Simulation summary

Compound, Space group, Case, Theory, Remark, Result
BrCs2I3Sn, Immm, "(100) slab, 8.6 Å thick film", AM05, -, calculated E_gap 1.36 eV
CoPd2, C2/m, "(100) slab, 9.7 Å thick film", PBEsol, -, surface energy per unit area 2.09 J m⁻²
Al3Ba5Ga2Sn, P-6m2, -, HSE12, -, K0 34 GPa
Ge4SeTe3Zn4, P3m1, -, r2SCAN, doubtful: the cell and its end members may not have kept one structure, "E_mix (ref. ZnGeTe and ZnGeSe, both P3m1) 7.318 meV/atom"
Pt2Ni3Al5, P4/mmm, "neutral Ni vacancy (14-fold site), 40-atom cell, from the pure elements", PET-OMat-S (machine-learned potential), -, formation energy 1.14 eV
Se2Te, -, sheet, PBEsol, -, E_vac − E_CBM 5.08 eV
zircon gadolinium vanadate, -, -, PBEsol, -, highest spin moment of any atom 6.811 Bohr magnetons
TiMnIrSn, F-43m, "(110) surface, 8.7 Å film", r2SCAN+rVV10, doubtful, vacuum work function 4.36 eV
In3Pt2, P-3m1, "iron-on-indium substitution (FeIn) (6-fold site), 1 out of 18", HSE06, -, density of states N(E) averaged over approximately EF ± 0.4 eV 0.224 states/eV per atom; spin polarization near the Fermi level -11.72 %; total spin magnetic moment of the cell 3.726 Bohr magnetons; highest spin moment of any atom 3.569 Bohr magnetons
Al3AsPSb, P1, "neutral phosphorus vacancy (VP) (site 1 of 2), 48-atom cell, chemical potentials of the pure elements", TPSS, doubtful: it includes the strain energy of another functional's geometry, formation energy 4.02 eV
FeRhCoGa, F-43m, "(110) surface, 8.2 Å film", PBEsol, -, surface energy per unit area 2.12 J m⁻²
AsAu5Mg, P4/mmm, "nickel-on-gold substitution (NiAu) (10-fold site), 1 out of 20", HISS, -, density of states N(E) averaged over approximately EF ± 0.4 eV 0.288 states/eV per atom